Simulation summary

compound	system	functional	E_HOMO − E_vac of the slab before the reaction step [eV]	vacuum-referenced LUMO level of the slab prior to the reaction [eV]	change in the supercell dipole moment along the outward surface normal from the pre-reaction surface to the TS [e Å]
α-cristobalite SiO2(101) with a single-silanol density of 4.9 nm⁻²	reaction O-H* + POCl3 → O-POCl2* + HCl (first ligand exchange), slab area 1.63 nm² per cell	r2SCAN+rVV10	-8.31	-1.59	-0.07